Relaxed structures from a DFT study of these cases:
- the etch step (*Ge)2(*GeH)GeH + H(g) → (*Ge)(*GeH)GeH2 + *Ge• (H• breaking the Ge-Ge back bond) on Ge(100)-(2×1), with one H on each dimer atom
- the etch step H(g) → H (on its neighbour Ge), with the surface's Ge-Ge parted (the first reaction of H• near the Ge-Ge back bond of (*Ge)2(*GeH)GeH) on Ge(100)-(2×1), with one H on each dimer atom

They can include metastable forms and reference structures, such as a clean host or a free molecule. Learned potentials proposed many of the starting structures, and made any amorphous part.

A slab (Ge56H25, net moment 1 μB), relaxed in r2SCAN+rVV10 with the first 32 atoms held:
81
Lattice="11.3135 0 0 0 11.3135 0 0 0 25" pbc="T T F"
H 3.677 0.849 6.007
H 9.331 0.846 6
H 4.808 1.98 6.007
H 10.467 1.982 6
H 0.846 3.674 6
H 6.505 3.677 6.007
H 1.982 4.811 6
H 7.637 4.808 6.007
H 3.674 6.503 6
H 9.334 6.505 6.007
H 4.811 7.639 6
H 10.465 7.637 6.007
H 0.849 9.334 6.007
H 6.503 9.331 6
H 1.98 10.465 6.007
H 7.639 10.467 6
Ge 2.828 0 6.937
Ge 8.485 0 6.937
Ge 0 2.828 6.937
Ge 5.657 2.828 6.937
Ge 2.828 5.657 6.937
Ge 8.485 5.657 6.937
Ge 0 8.485 6.937
Ge 5.657 8.485 6.937
Ge 1.414 1.414 8.352
Ge 7.071 1.414 8.352
Ge 4.243 4.243 8.352
Ge 9.899 4.243 8.352
Ge 1.414 7.071 8.352
Ge 7.071 7.071 8.352
Ge 4.243 9.899 8.352
Ge 9.899 9.899 8.352
Ge 11.295 0.012 9.755
Ge 8.497 2.827 9.751
Ge 2.804 2.851 9.756
Ge 0.02 5.633 9.755
Ge 5.638 5.68 9.766
Ge 2.862 8.456 9.77
Ge 8.46 8.507 9.758
Ge 5.676 11.286 9.754
Ge 4.237 1.406 11.073
Ge 7.074 4.258 11.106
Ge 9.888 7.059 11.078
Ge 1.408 9.884 11.092
Ge 9.905 1.432 11.212
Ge 1.415 4.248 11.25
Ge 4.269 7.073 11.284
Ge 7.071 9.903 11.254
Ge 5.639 2.827 12.432
Ge 2.831 11.298 12.442
Ge 8.505 5.661 12.483
Ge 11.278 8.467 12.457
Ge 8.473 0.046 12.667
Ge 0.006 2.807 12.69
Ge 2.817 5.666 12.718
Ge 5.698 8.491 12.766
Ge 9.97 9.889 13.93
Ge 1.498 1.322 13.988
Ge 6.968 1.496 13.985
Ge 4.297 4.143 13.985
Ge 9.83 4.272 13.997
Ge 1.305 7.152 14.016
Ge 4.152 9.974 14.018
Ge 7.204 6.978 14.086
Ge 6.153 5.09 15.235
Ge 0.507 10.783 15.246
Ge 5.116 0.532 15.264
Ge 3.348 2.29 15.259
Ge 7.939 3.341 15.252
Ge 10.886 6.025 15.324
Ge 2.271 9.02 15.269
Ge 8.874 7.344 15.886
H 9.111 8.751 16.445
H 5.51 0.166 16.705
H 2.967 2.676 16.698
H 8.314 2.955 16.693
H 5.776 5.448 16.683
H 0.128 5.475 16.65
H 2.639 8.645 16.715
H 0.123 11.18 16.681
H 8.267 6.533 17.055

A slab (Ge56H25, net moment 1 μB), relaxed in r2SCAN+rVV10 with the first 32 atoms held:
81
Lattice="11.3135 0 0 0 11.3135 0 0 0 25" pbc="T T F"
H 3.677 0.848 6.007
H 9.331 0.846 6
H 4.808 1.98 6.007
H 10.467 1.982 6
H 0.846 3.674 6
H 6.505 3.677 6.007
H 1.982 4.811 6
H 7.637 4.808 6.007
H 3.674 6.503 6
H 9.334 6.505 6.007
H 4.811 7.639 6
H 10.465 7.637 6.007
H 0.848 9.334 6.007
H 6.503 9.331 6
H 1.98 10.465 6.007
H 7.639 10.467 6
Ge 2.828 0 6.937
Ge 8.485 0 6.937
Ge 0 2.828 6.937
Ge 5.657 2.828 6.937
Ge 2.828 5.657 6.937
Ge 8.485 5.657 6.937
Ge 0 8.485 6.937
Ge 5.657 8.485 6.937
Ge 1.414 1.414 8.352
Ge 7.071 1.414 8.352
Ge 4.243 4.243 8.352
Ge 9.899 4.243 8.352
Ge 1.414 7.071 8.352
Ge 7.071 7.071 8.352
Ge 4.243 9.899 8.352
Ge 9.899 9.899 8.352
Ge 11.29 0.025 9.756
Ge 2.816 2.847 9.755
Ge 8.508 2.809 9.755
Ge 0.002 5.645 9.752
Ge 5.635 5.682 9.759
Ge 2.856 8.465 9.754
Ge 8.461 8.504 9.766
Ge 5.686 11.279 9.771
Ge 4.259 1.422 11.092
Ge 7.082 4.254 11.079
Ge 9.884 7.068 11.106
Ge 1.423 9.905 11.072
Ge 9.893 1.414 11.25
Ge 1.397 4.238 11.212
Ge 4.239 7.071 11.255
Ge 7.068 9.873 11.285
Ge 0.002 8.503 12.431
Ge 2.845 11.311 12.441
Ge 5.673 2.866 12.458
Ge 8.481 5.638 12.484
Ge 8.476 0.012 12.718
Ge 0.022 2.823 12.689
Ge 2.784 5.666 12.667
Ge 5.652 8.443 12.767
Ge 4.258 4.177 13.936
Ge 1.507 1.331 13.986
Ge 6.99 1.525 14.015
Ge 9.871 4.312 13.996
Ge 1.334 7.174 13.983
Ge 10 9.846 13.982
Ge 4.169 9.991 14.017
Ge 7.166 6.939 14.088
Ge 3.359 2.322 15.244
Ge 9.055 7.991 15.235
Ge 5.122 0.558 15.268
Ge 8.119 3.256 15.323
Ge 10.803 6.205 15.25
Ge 2.298 9.027 15.261
Ge 0.539 10.795 15.257
Ge 6.807 5.271 15.89
H 5.403 5.033 16.454
H 8.673 2.696 16.647
H 5.497 0.189 16.714
H 2.96 2.701 16.68
H 11.188 5.83 16.691
H 8.698 8.369 16.682
H 2.663 8.632 16.702
H 0.152 11.176 16.695
H 7.625 5.875 17.056

A slab (Ge56H25), relaxed in r2SCAN+rVV10 with the first 32 atoms held:
81
Lattice="11.3135 0 0 0 11.3135 0 0 0 25" pbc="T T F"
H 3.677 0.849 6.007
H 9.331 0.846 6
H 4.808 1.98 6.007
H 10.467 1.982 6
H 0.846 3.674 6
H 6.505 3.677 6.007
H 1.982 4.811 6
H 7.637 4.808 6.007
H 3.674 6.503 6
H 9.334 6.505 6.007
H 4.811 7.639 6
H 10.465 7.637 6.007
H 0.849 9.334 6.007
H 6.503 9.331 6
H 1.98 10.465 6.007
H 7.639 10.467 6
Ge 2.828 0 6.937
Ge 8.485 0 6.937
Ge 0 2.828 6.937
Ge 5.657 2.828 6.937
Ge 2.828 5.657 6.937
Ge 8.485 5.657 6.937
Ge 0 8.485 6.937
Ge 5.657 8.485 6.937
Ge 1.414 1.414 8.352
Ge 7.071 1.414 8.352
Ge 4.243 4.243 8.352
Ge 9.899 4.243 8.352
Ge 1.414 7.071 8.352
Ge 7.071 7.071 8.352
Ge 4.243 9.899 8.352
Ge 9.899 9.899 8.352
Ge 11.287 0.022 9.759
Ge 8.504 2.805 9.755
Ge 2.812 2.852 9.767
Ge 0.034 5.626 9.772
Ge 5.631 5.68 9.762
Ge 2.846 8.46 9.754
Ge 8.466 8.498 9.758
Ge 5.667 11.311 9.757
Ge 4.25 1.435 11.111
Ge 7.071 4.24 11.08
Ge 9.893 7.057 11.092
Ge 1.41 9.895 11.075
Ge 9.897 1.419 11.249
Ge 7.076 9.91 11.218
Ge 1.443 4.245 11.282
Ge 4.247 7.088 11.254
Ge 2.815 0 12.435
Ge -0.001 8.471 12.445
Ge 5.683 2.847 12.489
Ge 8.441 5.659 12.47
Ge 11.302 2.839 12.715
Ge 5.665 8.509 12.696
Ge 8.485 11.292 12.698
Ge 2.871 5.672 12.763
Ge 1.466 1.317 13.979
Ge 7.004 1.455 14.006
Ge 9.799 4.332 14.007
Ge 7.081 6.979 13.997
Ge 1.326 7.151 14.02
Ge 9.967 9.795 13.989
Ge 4.15 9.981 13.986
Ge 4.386 4.176 14.087
Ge 3.323 2.27 15.234
Ge 5.108 0.522 15.258
Ge 8.081 3.205 15.327
Ge 10.762 6.192 15.274
Ge 8.97 7.926 15.252
Ge 2.292 9.022 15.265
Ge 0.514 10.77 15.263
Ge 6.074 4.515 15.911
H 8.642 2.646 16.648
H 5.482 0.139 16.7
H 2.944 2.628 16.681
H 6.267 5.837 16.655
H 11.135 5.806 16.716
H 8.634 8.349 16.693
H 2.683 8.653 16.706
H 0.14 11.163 16.702
H 5.445 3.576 16.974

A slab (Ge56H25, net moment 1 μB), relaxed in r2SCAN+rVV10 with the first 32 atoms held:
81
Lattice="11.3135 0 0 0 11.3135 0 0 0 25" pbc="T T F"
H 3.677 0.849 6.007
H 9.331 0.846 6
H 4.808 1.98 6.007
H 10.467 1.982 6
H 0.846 3.674 6
H 6.505 3.677 6.007
H 1.982 4.811 6
H 7.637 4.808 6.007
H 3.674 6.503 6
H 9.334 6.505 6.007
H 4.811 7.639 6
H 10.465 7.637 6.007
H 0.849 9.334 6.007
H 6.503 9.331 6
H 1.98 10.465 6.007
H 7.639 10.467 6
Ge 2.828 0 6.937
Ge 8.485 0 6.937
Ge 0 2.828 6.937
Ge 5.657 2.828 6.937
Ge 2.828 5.657 6.937
Ge 8.485 5.657 6.937
Ge 0 8.485 6.937
Ge 5.657 8.485 6.937
Ge 1.414 1.414 8.352
Ge 7.071 1.414 8.352
Ge 4.243 4.243 8.352
Ge 9.899 4.243 8.352
Ge 1.414 7.071 8.352
Ge 7.071 7.071 8.352
Ge 4.243 9.899 8.352
Ge 9.899 9.899 8.352
Ge 11.288 0.023 9.756
Ge 8.504 2.805 9.755
Ge 2.809 2.852 9.766
Ge 0.034 5.628 9.77
Ge 5.631 5.678 9.758
Ge 2.849 8.457 9.754
Ge 8.467 8.497 9.755
Ge 5.669 11.312 9.751
Ge 4.245 1.429 11.105
Ge 7.059 4.231 11.079
Ge 9.89 7.053 11.092
Ge 1.407 9.889 11.072
Ge 9.898 1.42 11.25
Ge 7.074 9.916 11.212
Ge 1.44 4.245 11.284
Ge 4.243 7.074 11.255
Ge 0.001 8.468 12.441
Ge 2.811 11.311 12.43
Ge 5.675 2.832 12.485
Ge 8.446 5.64 12.459
Ge 11.3 2.838 12.718
Ge 5.648 8.527 12.668
Ge 8.49 11.29 12.689
Ge 2.87 5.66 12.767
Ge 7.133 7.052 13.94
Ge 1.466 1.313 13.981
Ge 7.001 1.442 13.997
Ge 9.787 4.324 14.015
Ge 1.322 7.143 14.016
Ge 9.982 9.805 13.987
Ge 4.14 9.978 13.982
Ge 4.374 4.147 14.089
Ge 5.108 0.51 15.25
Ge 3.321 2.258 15.234
Ge 8.989 7.953 15.244
Ge 8.057 3.194 15.325
Ge 10.754 6.191 15.269
Ge 2.287 9.015 15.259
Ge 0.518 10.774 15.255
Ge 6.04 4.501 15.895
H 6.277 5.903 16.462
H 8.618 2.64 16.648
H 5.482 0.124 16.691
H 2.942 2.613 16.682
H 11.126 5.815 16.713
H 8.611 8.353 16.68
H 2.68 8.65 16.701
H 0.139 11.161 16.694
H 5.436 3.678 17.058
